First-principles data

[HISS] single O vacancy in the near-interface region of an amorphous SiO₂/(2̄01)-oriented β-Ga₂O₃ structure, 3.7 Å into β-Ga₂O₃ from interface 1, site bonded to 3 Ga (remark: one site in one model; shallow levels aren't counted; a nearby site is lower; a lower state of another sort isn't counted): lowest-formation-energy charge state, E_F at VBM of β-Ga₂O₃ = 2 e, lowest-formation-energy charge state, E_F at CBM of β-Ga₂O₃ = 0.00 e